Calculated properties

PbFe2SnO6 (P4/mmm, #123), at 6 GPa
functional: SCAN
calculated bandgap: 0.00 eV

AlCu2InO4 (P-3m1, #164)
functional: hybrid DFT (HSE06)
calculated bandgap: 2.14 eV